Calculated properties

Compound	Symmetry	System	Functional	Remark	Result	observed
2H-tungsten diselenide	P6₃/mmc	-	vdW-DF-C09	-	calculated largest spacing between adjacent energy levels near the Fermi level 1.040 eV; calculated E_gap (HOMO-LUMO) 1.040 eV	band gap 1.2 eV (indirect)
Ge₃Si₄	I4̄m2	-	GFN1-xTB (tight binding)	-	calculated largest spacing between adjacent energy levels near the Fermi level 0.292 eV; calculated E_gap (HOMO-LUMO) 0.292 eV	-
Ca₃Sb₂S₄Te₂	R3̄m	As atom occupying a S lattice site (next to 3 Ca and 3 Sb), 1 in 16	HSE06+D3(BJ)	doubtful: the run may have ended in a false, metastable or unconverged electronic or spin state	calculated largest spacing between adjacent energy levels near the Fermi level 1.214 eV; calculated E_gap (HOMO-LUMO) 0.000 eV; total magnetic moment per cell 0.500 μB; maximum site-projected spin moment 0.112 μB	-
Ag₂GaAlO₄	I4̄	neutral vacancy on the Ag sublattice (site 2 of 2), 32-atom cell	r2SCAN	-	calculated largest spacing between adjacent energy levels near the Fermi level 1.110 eV; calculated E_gap (HOMO-LUMO) 0.000 eV	-
W3Mo2S10	-	neutral W-on-Mo antisite (site 1 of 2) in a sheet, 30-atom cell	PBEsol	-	calculated largest spacing between adjacent energy levels near the Fermi level 1.860 eV; calculated E_gap (HOMO-LUMO) 1.860 eV	-
Cu₂CdSiS₄	Pmn2₁	-	DD-r2SCANH	-	calculated largest spacing between adjacent energy levels near the Fermi level 2.536 eV; calculated E_gap (HOMO-LUMO) 2.536 eV	band gap 2.45 eV (orthorhombic)
spinel cadmium indate	-	-	HSE06	-	calculated largest spacing between adjacent energy levels near the Fermi level 2.542 eV; calculated E_gap (HOMO-LUMO) 2.542 eV	-
magnesium metavanadate	C2/m	Se atom occupying an O lattice site (5-fold site), 1 in 36	TASK	-	calculated largest spacing between adjacent energy levels near the Fermi level 1.999 eV; calculated E_gap (HOMO-LUMO) 1.999 eV	-
Mg₃Cd₂ZnSe₆	P3m1	-	MN12-SX	-	calculated largest spacing between adjacent energy levels near the Fermi level 2.133 eV; calculated E_gap (HOMO-LUMO) 2.133 eV	-
ordered In₀.₂₅Al₀.₇₅As	I2₁2₁2₁	neutral Li interstitial defect, 32-atom cell	HSE06	-	calculated largest spacing between adjacent energy levels near the Fermi level 1.982 eV; calculated E_gap (HOMO-LUMO) 0.000 eV	-
kesterite-type CZTSe	-	Ir atom occupying a Sn lattice site, 20% Ir	HSE06	-	calculated largest spacing between adjacent energy levels near the Fermi level 0.859 eV; calculated E_gap (HOMO-LUMO) 0.000 eV	undoped Cu2ZnSnSe4 (kesterite, I-4): band gap 1.0 eV (approximate value)
La2PoH4	R-3m	-	optB88-vdW	-	calculated largest spacing between adjacent energy levels near the Fermi level 1.472 eV; calculated E_gap (HOMO-LUMO) 1.472 eV	-